Calculated properties

Calculations on InCdScO$_4$ (11-20) in R3m, rhombohedral (5.1 Å thick film) with r2SCAN meta-GGA yield a surface energy γ of 1.22 J/m^2.
Calculations on N at the Ge position in GeSi$_7$ in R3m, rhombohedral (sublattice concentration 1/4) with GFN1-xTB (tight binding) yield a computed gap between the highest occupied and lowest unoccupied levels of 0.000 eV.
Calculations on a neutral Zr vacancy in Ni3Sn-type Ni$_3$Zr (nickel-rich, 24 atoms/cell) with MACE-MPA-0 (machine-learned potential) yield a formation energy of 2.59 eV.
With PET-OMat-S (machine-learned potential), we obtain for Al$_2$Ga$_3$As$_5$ (11-20) in R3m, rhombohedral (8.0 Å thick film) a surface energy γ of 0.61 J/m^2.